Simulation summary

We ran CCSD(T)//ωB97X-D3(BJ) on the process e⁻ + As(SiH3)2 → As(SiH3)⁻ + SiH3 (DEA, gas phase) (remark: not checked against measurements) and found that its thermochemical onset at 0 K is 1.02 eV.

We ran r2SCAN-D4//ωB97X-D3(BJ) on the ionizing collision of an electron with a free CoHCl2 molecule producing CoHCl + Cl⁺ + 2e (remark: not checked against measurements) and found that its thermochemical onset at 0 K is 16.31 eV.

When the gas-phase electron-impact dissociative ionization SbS + e⁻ → S⁺ + Sb + 2e⁻ is calculated with ωB97M-V//ωB97X-D3(BJ) (remark: not checked against measurements), the thermochemical onset at 0 K is 13.99 eV.

When the ionizing collision of an electron with a free OsI4 molecule producing OsI3 + I⁺ + 2e is calculated with PBE0-D3(BJ)//ωB97X-D3(BJ) (remark: not checked against measurements; includes a large, rough spin-orbit shift), the thermochemical onset at 0 K is 12.62 eV.

We ran ωB97M-V//ωB97X-D3(BJ) on the gas-phase dissociative ionization e⁻ + Hf(CH2Ph)Cl3 → Hf(CH2Ph)Cl2⁺ (rearranged) + Cl + 2 e⁻ (remark: not checked against measurements) and found that its thermochemical onset at 0 K is 10.72 eV.

When the gas-phase ion-pair formation e⁻ + SnMe3(SiH3) → SnMe3⁺ + SiH3⁻ + e⁻ is calculated with B2GP-PLYP-D3(BJ)//ωB97X-D3(BJ) (remark: not checked against measurements), the thermochemical onset at 0 K is 7.93 eV.

When the gas-phase dissociative ionization e⁻ + Zr(OMe)4(CO) → Zr(OMe)3(CO) + OCH3⁺ (rearranged) + 2 e⁻ is calculated with ωB97M-V//ωB97X-D3(BJ) (remark: not checked against measurements), the thermochemical onset at 0 K is 11.60 eV.

We ran B2GP-PLYP-D3(BJ)//ωB97X-D3(BJ) on the gas-phase dissociative ionization e⁻ + Ti(NEt2)2 → Ti(NEt2)⁺ (rearranged) + NEt2 + 2 e⁻ (remark: not checked against measurements) and found that its thermochemical onset at 0 K is 9.13 eV.

When electron-impact dissociative attachment of InCl(OH) gas forming In(OH) and Cl⁻ is calculated with r2SCAN-D4//ωB97X-D3(BJ) (remark: not checked against measurements), the thermochemical onset at 0 K is -1.36 eV.

When the gas-phase dissociative ionization e⁻ + Ti(O)H → TiO + H⁺ + 2 e⁻ is calculated with r2SCAN-D4//ωB97X-D3(BJ) (remark: not checked against measurements), the thermochemical onset at 0 K is 15.98 eV.

We ran r2SCAN-D4//ωB97X-D3(BJ) on the gas-phase ion-pair formation e⁻ + V(OMe) → V⁺ + OCH3⁻ + e⁻ (remark: not checked against measurements) and found that its thermochemical onset at 0 K is 9.35 eV.

We ran CCSD(T)//ωB97X-D3(BJ) on dissociative electron ionisation of an isolated IrHF2 molecule into IrF2⁺, atomic hydrogen and 2 outgoing electrons (remark: not checked against measurements) and found that its thermochemical onset at 0 K is 13.35 eV.

We ran r2SCAN-D4//ωB97X-D3(BJ) on the dipolar dissociation (DD) channel e⁻ + OsF6 → F⁻ + [OsF5]⁺ + e⁻ (gas phase) (remark: not checked against measurements) and found that its thermochemical onset at 0 K is 11.40 eV.

When the gas-phase dissociative ionization e⁻ + GeCl2(NMe3) → GeCl(NMe3)⁺ + Cl + 2 e⁻ is calculated with r2SCAN-D4//ωB97X-D3(BJ) (remark: not checked against measurements), the thermochemical onset at 0 K is 10.23 eV.

We ran B2GP-PLYP-D3(BJ)//ωB97X-D3(BJ) on the gas-phase dissociative electron attachment e⁻ + SnCl(OMe) → Sn(OMe) + Cl⁻ (remark: not checked against measurements) and found that its thermochemical onset at 0 K is 0.66 eV.

We ran B2GP-PLYP-D3(BJ)//ωB97X-D3(BJ) on the gas-phase dissociative ionization e⁻ + isoprene → CH3C(CH2)CHCH⁺ (rearranged) + H + 2 e⁻ (parent molecule: 2-methyl-1,3-butadiene) (remark: this method's mean absolute error is over its lab check's limit) and found that its thermochemical onset at 0 K is 11.43 eV.

When the gas-phase electron-impact dissociative ionization P(SH) + e⁻ → P⁺ + SH + 2e⁻ is calculated with r2SCAN-D4//ωB97X-D3(BJ) (remark: not checked against measurements; a ground state's spin is unsure), the thermochemical onset at 0 K is 13.47 eV.

When the gas-phase ion-pair formation e⁻ + (SiMeCl2)2 → CH3SiCl2SiCl2CH2⁺ (rearranged) + H⁻ + e⁻ (parent molecule: 1,1,2,2-tetrachloro-1,2-dimethyldisilane) is calculated with ωB97M-V//ωB97X-D3(BJ) (remark: not checked against measurements), the thermochemical onset at 0 K is 9.23 eV.

When the gas-phase dissociative electron attachment e⁻ + TaF5(AsH3) → TaF4(AsH3)⁻ (as loosely held pieces) + F is calculated with r2SCAN-D4//ωB97X-D3(BJ) (remark: not checked against measurements), the thermochemical onset at 0 K is 4.70 eV.

We ran PBE0-D3(BJ)//ωB97X-D3(BJ) on the ionizing collision of an electron with a free SbOBr3 molecule producing SbBr3 + O⁺ + 2e (remark: not checked against measurements) and found that its thermochemical onset at 0 K is 16.08 eV.

We ran ωB97M-V//ωB97X-D3(BJ) on the gas-phase EI fragmentation pathway AsO(OH)2 + e⁻ → [AsO(OH)]⁺ + OH + 2e⁻ (remark: not checked against measurements) and found that its thermochemical onset at 0 K is 11.98 eV.

When dissociative electron ionisation of an isolated AsCl3 molecule into AsCl2⁺, atomic chlorine and 2 outgoing electrons is calculated with B2GP-PLYP-D3(BJ)//ωB97X-D3(BJ) (remark: not checked against measurements), the thermochemical onset at 0 K is 11.71 eV.

We ran r2SCAN-D4//ωB97X-D3(BJ) on the gas-phase dissociative electron attachment e⁻ + SnCl2(OMe) → SnCl2 + OCH3⁻ (remark: not checked against measurements) and found that its thermochemical onset at 0 K is -0.07 eV.

We ran r2SCAN-D4//ωB97X-D3(BJ) on dissociative electron ionisation of an isolated SnCl3(NSi2H6) molecule into SnCl2(NSi2H6)⁺, atomic chlorine and 2 outgoing electrons (remark: not checked against measurements) and found that its thermochemical onset at 0 K is 11.54 eV.